Simulation summary

With r²SCAN, we obtain for Ge substituting for Sn in Y6NiSn2 (P-62m) (1 in 6) an electronic DOS in a window of about ±0.4 eV centered on the Fermi energy of 1.226 states/eV per atom.

Calculations on tetragonal U2SbN2 (I4/mmm, tetragonal) with HSE06 yield a largest single-site spin moment (m_max) of 1.378 Bohr magnetons.

With PET-OMat-S (machine-learned potential), we obtain for a neutral Co-on-Ni antisite (site 3 of 3) in RuCo2Ni3Al6 (I4mm) (24-atom cell, from the pure elements) an E_f of 0.11 eV.

With HSE06, we obtain for the (100) surface of TiAl6 (C2/m) (9.5 Å film) (remark: doubtful: it includes the strain energy of another functional's geometry) an E_surf of 0.99 J m-2.